Relaxed structures from a DFT study of the ligand transfer F* + Sn(acac)2 → acac* + SnF(acac), which hands acac to a top Sn atom (originally bonded to 6 F) on SnF4(001)

They can include metastable forms and reference structures, such as a clean host or a free molecule. Learned potentials proposed many of the starting structures, and made any amorphous part.

A slab (C10F120H14O4Sn31), relaxed in r2SCAN+rVV10 with the first 40 atoms held:
179
Lattice="12.8433 0 0 0.0001 12.8432 0 0 0 32.5" pbc="T T F"
F 6.421 -0.001 6
F 2.568 1.284 6
F 11.558 2.568 6.001
F 7.705 3.852 6
F 3.853 5.136 6
F 0 6.421 6
F 8.99 7.705 6
F 5.137 8.99 6
F 1.284 10.274 6
F 10.274 11.558 6
Sn 6.421 -0.001 7.871
F 4.495 0.642 7.852
F 10.916 0.641 7.852
Sn 2.568 1.284 7.872
F 0.641 1.926 7.852
F 7.064 1.926 7.852
Sn 11.558 2.568 7.872
F 3.21 3.21 7.852
F 9.632 3.211 7.852
Sn 7.705 3.852 7.872
F 5.779 4.495 7.852
F 12.201 4.494 7.852
Sn 3.852 5.137 7.872
F 1.926 5.779 7.852
F 8.348 5.779 7.852
Sn -0.001 6.421 7.871
F 4.495 7.063 7.852
F 10.916 7.063 7.852
Sn 8.99 7.705 7.872
F 0.642 8.347 7.852
F 7.063 8.348 7.852
Sn 5.137 8.989 7.872
F 3.21 9.632 7.852
F 9.633 9.632 7.852
Sn 1.284 10.274 7.872
F 5.779 10.916 7.852
F 12.201 10.916 7.852
Sn 10.274 11.558 7.872
F 1.927 12.2 7.852
F 8.348 12.2 7.852
F 0.007 0.002 9.789
F 6.421 0 9.761
F 2.574 1.285 9.761
F 8.965 1.28 9.811
F 11.556 2.57 9.761
F 7.705 3.849 9.761
F 1.293 3.85 9.818
F 3.856 5.131 9.761
F 10.275 5.144 9.807
F 0 6.419 9.761
F 6.421 6.412 9.823
F 2.567 7.689 9.796
F 8.986 7.709 9.761
F 5.139 8.994 9.762
F 11.558 8.989 9.797
F 1.288 10.274 9.761
F 7.695 10.289 9.824
F 3.873 11.574 9.811
F 10.266 11.56 9.762
F 5.149 2.547 9.875
Sn 0 0 11.68
F 10.926 0.646 11.656
Sn 8.997 1.285 11.699
F 0.642 1.928 11.7
F 3.216 3.207 11.724
F 9.628 3.221 11.687
Sn 1.289 3.849 11.708
F 5.79 4.486 11.726
F 12.206 4.495 11.696
Sn 10.279 5.14 11.697
F 1.932 5.775 11.706
F 8.35 5.78 11.71
Sn 6.422 6.417 11.713
F 4.492 7.053 11.701
F 10.914 7.068 11.693
Sn 2.568 7.701 11.687
F 0.637 8.337 11.689
F 7.055 8.346 11.699
Sn 11.558 8.992 11.687
F 3.21 9.621 11.657
F 9.63 9.628 11.689
Sn 7.703 10.274 11.713
F 12.202 10.916 11.675
Sn 3.848 11.552 11.699
F 1.928 12.22 11.676
F 8.313 12.215 11.748
F 4.509 0.63 11.773
F 7.067 1.914 11.774
Sn 5.142 2.559 11.766
F 5.785 10.947 11.751
F 12.83 0.008 13.57
F 9.112 1.315 13.577
F 1.297 3.868 13.599
F 10.286 5.151 13.588
F 6.419 6.424 13.604
F 12.829 6.396 13.64
F 2.555 7.716 13.578
F 5.114 8.972 13.633
F 11.554 8.977 13.578
F 7.718 10.235 13.598
F 1.24 10.295 13.578
F 3.756 11.479 13.578
F 10.298 11.545 13.592
F 2.557 1.311 13.663
F 5.118 2.613 13.659
F 11.599 2.614 13.659
F 7.706 3.873 13.683
F 3.876 5.147 13.65
F 8.982 7.69 13.656
F 6.33 0.19 13.962
F 8.32 12.213 15.418
F 4.284 0.238 15.546
F 10.918 0.659 15.539
Sn 11.582 2.577 15.546
Sn 3.877 5.157 15.536
Sn 0.003 6.433 15.527
Sn 8.971 7.718 15.543
F 0.621 8.362 15.496
Sn 5.121 9.061 15.521
Sn 1.225 10.301 15.464
F 5.769 10.948 15.508
F 12.129 10.905 15.545
Sn 10.201 11.591 15.481
Sn 2.585 1.273 15.554
F 7.56 1.846 15.593
F 0.67 1.965 15.592
F 3.244 3.213 15.608
F 9.735 3.406 15.614
Sn 7.744 3.836 15.572
F 5.794 4.465 15.627
F 12.271 4.494 15.644
F 1.941 5.799 15.557
F 8.308 5.798 15.613
F 10.903 7.043 15.586
F 4.505 7.095 15.578
F 7.044 8.364 15.59
F 9.632 9.636 15.563
F 3.157 9.652 15.56
F 1.731 12.252 15.598
Sn 6.371 0.112 15.866
O 5.629 1.579 17.138
F 1.18 10.234 17.35
F 2.571 1.315 17.443
F 11.562 2.503 17.425
F 3.836 5.194 17.416
F 0.043 6.504 17.407
F 8.988 7.747 17.422
F 5.103 9.037 17.409
F 10.207 11.622 17.371
F 7.713 3.868 17.458
O 6.964 11.982 17.532
C 5.695 1.632 18.431
H 4.007 2.863 18.717
H 5.536 3.724 18.664
C 6.853 12.323 18.781
Sn 3.395 11.309 18.924
C 5.049 2.821 19.037
C 6.294 0.663 19.233
H 11.772 12.569 19.343
H 6.841 10.356 19.526
H 8.428 11.109 19.485
H 1.391 7.149 19.558
O 1.561 12.099 19.62
O 2.721 9.447 19.665
C 7.374 11.292 19.712
H 5.102 2.794 20.122
C 0.561 11.452 20.089
C 1.571 9.171 20.152
H 6.236 0.8 20.301
C 12.18 12.283 20.317
C 0.533 10.084 20.367
C 1.367 7.727 20.485
F 4.293 11.666 20.648
H 7.24 11.582 20.75
H 12.455 0.361 20.832
H 12.454 9.686 20.767
H 11.415 11.751 20.879
H 0.422 7.546 20.993
H 2.196 7.379 21.103

A slab (C10F120H14O4Sn31), relaxed in r2SCAN+rVV10 with the first 40 atoms held:
179
Lattice="12.8433 0 0 0.0001 12.8432 0 0 0 32.5" pbc="T T F"
F 6.421 -0.001 6
F 2.568 1.284 6
F 11.558 2.568 6.001
F 7.705 3.852 6
F 3.853 5.136 6
F 0 6.421 6
F 8.99 7.705 6
F 5.137 8.99 6
F 1.284 10.274 6
F 10.274 11.558 6
Sn 6.421 -0.001 7.871
F 4.495 0.642 7.852
F 10.916 0.641 7.852
Sn 2.568 1.284 7.872
F 0.641 1.926 7.852
F 7.064 1.926 7.852
Sn 11.558 2.568 7.872
F 3.21 3.21 7.852
F 9.632 3.211 7.852
Sn 7.705 3.852 7.872
F 5.779 4.495 7.852
F 12.201 4.494 7.852
Sn 3.852 5.137 7.872
F 1.926 5.779 7.852
F 8.348 5.779 7.852
Sn -0.001 6.421 7.871
F 4.495 7.063 7.852
F 10.916 7.063 7.852
Sn 8.99 7.705 7.872
F 0.642 8.347 7.852
F 7.063 8.348 7.852
Sn 5.137 8.989 7.872
F 3.21 9.632 7.852
F 9.633 9.632 7.852
Sn 1.284 10.274 7.872
F 5.779 10.916 7.852
F 12.201 10.916 7.852
Sn 10.274 11.558 7.872
F 1.927 12.2 7.852
F 8.348 12.2 7.852
F 0.005 0 9.788
F 6.42 0 9.762
F 2.575 1.284 9.762
F 8.967 1.278 9.813
F 11.555 2.571 9.76
F 1.295 3.848 9.811
F 7.703 3.848 9.761
F 3.856 5.131 9.761
F 10.274 5.147 9.807
F 0 6.42 9.761
F 6.422 6.418 9.825
F 2.566 7.692 9.797
F 8.986 7.711 9.761
F 5.138 8.994 9.761
F 11.559 8.988 9.796
F 1.29 10.273 9.761
F 7.689 10.291 9.838
F 3.878 11.571 9.823
F 10.267 11.558 9.762
F 5.145 2.544 9.857
Sn 0.001 -0.001 11.679
F 10.925 0.645 11.658
Sn 8.998 1.286 11.702
F 0.631 1.931 11.69
Sn 5.143 2.559 11.747
F 3.216 3.208 11.722
F 9.628 3.222 11.681
Sn 1.287 3.848 11.701
F 5.79 4.488 11.716
F 12.205 4.497 11.69
Sn 10.278 5.14 11.697
F 1.929 5.774 11.696
F 8.352 5.788 11.707
Sn 6.422 6.419 11.715
F 4.494 7.059 11.699
F 10.912 7.068 11.696
Sn 2.568 7.7 11.687
F 0.638 8.34 11.694
F 7.053 8.349 11.712
Sn 11.557 8.993 11.686
F 3.215 9.617 11.67
F 9.628 9.624 11.689
Sn 7.703 10.277 11.727
F 12.207 10.913 11.674
Sn 3.847 11.551 11.711
F 1.926 12.214 11.673
F 4.512 0.627 11.778
F 7.068 1.912 11.764
F 5.781 10.935 11.77
F 8.319 12.215 11.751
F 12.822 0.006 13.569
F 2.5 1.299 13.624
F 9.111 1.331 13.581
F 5.139 2.606 13.638
F 11.59 2.622 13.649
F 1.289 3.876 13.592
F 10.283 5.148 13.589
F 3.878 5.177 13.632
F 6.423 6.416 13.607
F 12.823 6.391 13.632
F 2.551 7.701 13.578
F 11.547 8.979 13.577
F 7.733 10.235 13.614
F 1.256 10.302 13.591
F 3.748 11.475 13.591
F 10.308 11.54 13.577
F 7.727 3.895 13.663
F 8.972 7.689 13.665
F 5.118 8.941 13.675
F 6.407 0.078 13.945
F 4.363 0.419 15.386
F 8.384 12.28 15.436
F 10.948 0.657 15.541
Sn 2.584 1.273 15.515
F 7.419 1.864 15.55
Sn 11.584 2.581 15.535
F 3.236 3.217 15.51
Sn 7.731 3.834 15.55
Sn 3.867 5.145 15.517
Sn 0.001 6.441 15.518
F 0.611 8.366 15.47
Sn 1.258 10.302 15.477
F 5.727 10.929 15.491
F 12.155 10.91 15.534
Sn 10.235 11.589 15.466
F 0.662 1.962 15.573
F 9.71 3.35 15.62
F 5.789 4.465 15.604
F 12.25 4.504 15.636
F 1.938 5.801 15.564
F 8.316 5.793 15.638
F 10.897 7.049 15.583
F 4.509 7.069 15.626
Sn 8.969 7.72 15.551
F 7.044 8.364 15.618
Sn 5.11 9.039 15.563
F 3.152 9.577 15.562
F 9.63 9.645 15.572
F 1.766 12.252 15.599
Sn 6.361 0.043 15.856
O 5.647 1.413 17.247
F 1.178 10.19 17.347
F 2.584 1.433 17.39
F 11.581 2.52 17.419
F 7.688 3.827 17.439
F 3.832 5.098 17.402
F 0.026 6.51 17.396
F 8.999 7.76 17.432
F 10.269 11.612 17.362
F 5.119 8.995 17.452
O 7.028 11.844 17.476
F 3.861 11.638 17.625
C 5.931 1.517 18.495
H 4.847 3.355 18.505
C 7.167 12.231 18.705
C 6.681 0.58 19.215
C 5.38 2.706 19.193
H 8.926 11.186 19.197
H 12.721 9.405 19.386
H 7.451 10.263 19.423
H 11.747 10.902 19.365
H 2.337 2.616 19.458
Sn 4.044 11.166 19.568
C 7.896 11.251 19.554
H 6.193 3.26 19.665
H 12.773 0.162 19.756
C 0.982 11.166 19.836
C 0.914 12.562 19.82
C 12.559 10.37 19.86
O 2.066 10.486 19.899
C 1.991 0.59 19.99
H 0.681 2.303 20.016
H 4.702 2.359 19.977
O 3.227 0.241 20.061
C 1.729 2.053 20.165
H 6.855 0.787 20.261
H 7.88 11.534 20.603
H 12.273 10.194 20.901
H 2.031 2.35 21.173
